First-principles data

| Crystal | System | Functional | Remark | Energy of reactive adsorption from the gas phase, negative for exothermic adsorption [eV] |
|---|---|---|---|---|
| hexafluorobutadiene adsorbed on α-cristobalite SiO2(101) with 2.4 OSiMe3 and 2.4 OH per nm² | coverage 0.61 per nm², reacted: C5H3F6 (with CH3 from the surface, on Si) | HSE06-D3//r2SCAN+rVV10 | not checked against measurements; one of several forms of this termination; other products may be lower | -1.25 |
| MeOH adsorbed on bare monoclinic HfO2(001) | coverage 0.95 per nm², reacted: split into CH3O (on Hf) and H (on O), 1 O-H bond opened | ωB97M-V//r2SCAN+rVV10 | the surface is metastable, as it has a lower form; other products may be lower | -2.82 |
| hexafluoroacetylacetone (enol) adsorbed on amorphous Si3N4 with 4.3 NH2 and 4.3 NH per nm² | coverage 0.86 per nm², reacted: split into C5HO2F6 (unbound) and H (on N), 1 O-H bond opened | RPBE-D3//r2SCAN+rVV10 | not checked against measurements; one small patch, and a learned potential made the glass; the surface is metastable, as it has a lower form; other products may be lower | -1.40 |
| Mo(C6H6)2 adsorbed on Mo(110), with half a layer of O in threefold hollows (2×1) | coverage 0.89 per nm², reacted: split into MoC6H6 (on Mo and O) and C6H6 (unbound), 6 Mo-C bonds opened | r2SCAN+rVV10 | not checked against measurements; other products may be lower | -2.67 |
| SO$_2$ on OH/H-terminated Si(100)-(2×1), one of each per dimer, with the OH groups all on one side of the dimer row | coverage 0.85 per nm², reacted: 2 of its O on 1 Si, inserted into a surface bond, and in the surface 1 Si-Si bond opened | rev-vdW-DF2//r2SCAN+rVV10 | not checked against measurements; other products may be lower | -1.57 |
| HCl adsorbed on the hydroxylated (0001) surface of α-Al$_2$O$_3$ carrying 5.1 terminal and 5.1 bridging OH per nm² | coverage 0.73 per nm², reacted: split into Cl (unbound) and H (on O), 1 Cl-H bond opened | HSE06-D3//r2SCAN+rVV10 | not checked against measurements; other products may be lower | -1.21 |
| SiI$_4$ adsorbed at the bare (101) facet of anatase-phase TiO$_2$ | coverage 0.86 per nm², reacted: split into SiI3 (on O and Ti) and I (on Ti), 1 I-Si bond opened | ωB97M-V//r2SCAN+rVV10 | not checked against measurements; other products may be lower | -1.95 |
| atomic F on H/Ge(111) with a single H bonded to each top Ge atom | coverage 0.80 per nm², reacted: HF (with H from the surface, unbound) | r2SCAN+rVV10 | not checked against measurements; other products may be lower | -3.01 |
| SiMe3Cl adsorbed on fluorinated β-Ga2O3(010), with 2.9 terminal F and 8.7 bridging F per nm² | coverage 0.73 per nm², reacted: split into SiC3H9 (on F) and Cl (on Ga), 1 Si-Cl bond opened | ωB97M-V//r2SCAN+rVV10 | not checked against measurements; the surface is metastable, as it has a lower form; other products may be lower | -1.92 |
| N2O adsorbed on TiN(111), with a full layer of O in the places of the next N | coverage 1.08 per nm², reacted: split into N2 (unbound) and O (on Ti), 1 N-O bond opened | rev-vdW-DF2 | not checked against measurements; an idealized termination; other products may be lower | -2.76 |
| TiCl4 adsorbed on bare CoSi2(111), ending in a Si-Co-Si trilayer | coverage 0.91 per nm², reacted: split into TiCl3 (on Co and Si) and Cl (on Co and Si), 1 Ti-Cl bond opened | r2SCAN+rVV10 | not checked against measurements; other products may be lower | -1.55 |
| AlMeCl2 adsorbed on bare W(110) | coverage 0.88 per nm², reacted: split into AlCH3 (on W) and 2 × Cl (on W), 2 Al-Cl bonds opened | rev-vdW-DF2 | the same calculation in r2SCAN+rVV10 missed its lab check; counts from the monomer, though the vapour can be largely dimers; other products may be lower | -3.22 |
| AlMe3 adsorbed on Si0.5Ge0.5(100)-(2×1), with one Cl on each dimer atom | coverage 0.82 per nm², reacted: split into AlC2H6Cl (with Cl from the surface, on Cl) and CH3 (on Si), 1 Al-C bond opened | RPBE-D3//r2SCAN+rVV10 | not checked against measurements; one random arrangement of the alloy; counts from the monomer, though the vapour can be largely dimers; other products may be lower | -1.30 |
| adsorbed MoCl$_5$ on the clean (001) surface of C54-TiSi$_2$ | coverage 0.64 per nm², reacted: split into MoCl3 (on Si and Ti) and 2 × Cl (on Ti), 2 Mo-Cl bonds opened | rev-vdW-DF2 | not checked against measurements; the thin slab distorts; the surface is metastable, as it has a lower form; other products may be lower | -7.69 |
| atomic Cl adsorbed on zinc-blende ZnS(110), with one H2S for each top Zn, a third of them split into SH and H | coverage 0.82 per nm², reacted: on 1 Zn, H2S came loose from the slab, and in the surface 1 S-Zn bond opened | rev-vdW-DF2//r2SCAN+rVV10 | not checked against measurements; the surface is metastable, as it has a lower form; other products may be lower | -1.86 |
| trimethylindium (TMI) on pristine GaAs(110) | coverage 0.74 per nm², reacted: split into InC2H6 (on As) and CH3 (on Ga), 1 In-C bond opened | ωB97M-V//r2SCAN+rVV10 | the same calculation in r2SCAN+rVV10 missed its lab check; other products may be lower | -1.85 |
| SiCl$_4$/InAs(110), clean surface | coverage 0.64 per nm², reacted: split into SiCl3 (on As) and Cl (on In), 1 Si-Cl bond opened | HSE06-D3//r2SCAN+rVV10 | the same calculation in r2SCAN+rVV10 missed its lab check; other products may be lower | -1.56 |
| AlMe2(OiPr) adsorbed on bare AlN(10-10) | coverage 0.59 per nm², reacted: split into AlC4H10O (on Al and N) and CH3 (on Al), 1 Al-C bond opened | HSE06-D3//r2SCAN+rVV10 | not checked against measurements; counts from the monomer, though the vapour can be largely dimers; other products may be lower | -4.78 |
| MeCHO adsorbed on Ru(0001), with a full layer of H in fcc hollows | coverage 0.99 per nm², reacted: C2H5O (with H from the surface, on Ru) | vdW-DF2 | not checked against measurements; other products may be lower | -0.80 |
| GaCl$_3$ on amorphous InGaZnO$_4$ with 6.9 OH/nm² | coverage 0.86 per nm², reacted: split into GaCl2 (on O) and Cl (on Zn), 1 Ga-Cl bond opened | RPBE-D3//r2SCAN+rVV10 | not checked against measurements; one small patch, and a learned potential made the glass; counts from the monomer, though the vapour can be largely dimers; the surface is metastable, as it has a lower form; other products may be lower | -2.06 |
| AlMe3 adsorbed on bare wurtzite ZnO(10-10) | coverage 0.75 per nm², reacted: split into AlC2H6 (on O and Zn) and CH3 (on Zn), 1 Al-C bond opened | HSE06-D3//r2SCAN+rVV10 | not checked against measurements; counts from the monomer, though the vapour can be largely dimers; other products may be lower | -2.83 |
| AlMe2Cl adsorbed on GaN(0001), with three F for every four top Ga atoms | coverage 0.95 per nm², reacted: split into AlC2H6 (on F and Ga) and Cl (on Ga), 1 Al-Cl bond opened | r2SCAN+rVV10 | not checked against measurements; the slab has an unscreened polarization field; counts from the monomer, though the vapour can be largely dimers; other products may be lower | -4.03 |